DFT results

1. Sn2Si4CGe5 (No. 146), Sb substitutional on Sn (next to 4 Ge), 12.5% Sb-doped: BEEF-vdW density of states within about 0.4 eV of the Fermi energy 0.189 states/eV per atom
2. sodium gallium telluride (NaGaTe2) (No. 122), Ge substitutional on Ga, 1-in-8 replacement: optB88-vdW (remark: doubtful: it includes the strain energy of another functional's geometry) substitutional energy 1.29 eV
3. intermetallic La4Ga2Al (No. 166), Tl substitutional on Ga, 1-in-8 replacement: r2SCAN density of states within about 0.4 eV of the Fermi energy 0.883 states/eV per atom
4. Sn4GeTe5 (100) (No. 79), t_film = 19.7 Å: r2SCAN electron affinity χ 3.72 eV
5. barium aluminum telluride (BaAl2Te4) (No. 125), (100) face, t_film = 12.7 Å: r2SCAN E_surf 0.21 J m-2
6. strontium metasilicate (SrSiO3) (No. 33), (010) face, t_film = 16.9 Å: PBEsol calculated E_gap 4.01 eV
7. intermetallic Mg3Ir3ZnGa2 (No. 189), Ag substitutional on Ir, 1-in-9 replacement: rMS-RPBEl density of states within about 0.4 eV of the Fermi energy 0.302 states/eV per atom
8. La8AgGa2 (P-1), neutral Ga vacancy, 33-atom cell: PBEsol density of states within about 0.4 eV of the Fermi energy 1.218 states/eV per atom
9. barium scandium tantalum oxide (Ba3Sc2TaO9) (No. 164), neutral antisite Ba on the Sc sublattice, relative to the pure elements, supercell of 30 atoms: r2SCAN formation energy E_f 6.22 eV
10. RbNiInCl6 (P312), neutral In interstitial, 27-atom cell: SCAN+rVV10 net magnetic moment of the simulation cell (spin only) 5 μ_B, highest spin magnetic moment among all atomic sites 1.437 μ_B
11. MoSi2-type Ti2Pd (I4/mmm), Ge substituting for Pd, 1 in 9: r2SCAN density of states within about 0.4 eV of the Fermi energy 0.739 states/eV per atom
12. intermetallic Ti3MoRu2 (110) (No. 123), t_film = 8.7 Å: r2SCAN density of states within about 0.2 eV of the Fermi energy 0.855 states/eV per atom